First-principles data

When a nanosheet of TlCl2Br (Cm, No. 8) (thickness 1 layer) is calculated with rVV10, the computed band gap is 1.77 eV.